Simulation summary

Ti₂CaSrO₆ [R3] / WC (remark: doubtful: it includes the strain energy of another functional's geometry) / energy of mixing from CaTiO3 and SrTiO3 in the R-3 structure: -0.104 meV/atom